Computed values

Calculations on orthorhombic Li2Cu8Mg2As4S13 (No. 23) with r2SCAN yield a formation energy of -0.58 eV/atom.
With r2SCAN+U, we obtain for monoclinic V4O9 (No. 12) a calculated direct band gap of 1.32 eV.
Calculations on orthorhombic Be2Si3CN4 (No. 22) with HSE06 yield a calculated VBM–CBM gap of 3.83 eV.
With r2SCAN, we obtain for orthorhombic HfTa3Si2 (No. 65) an atomic volume of 16.5 Å^3/atom.